crystal, space group, functional, remark, ΔH_mix relative to Pd₃Ag (Cmmm) and Pt₃Ag (Cmmm) [meV per atom]
Pd3Pt3Ag2, C2/m, DFT-PBEsol, doubtful, -8.138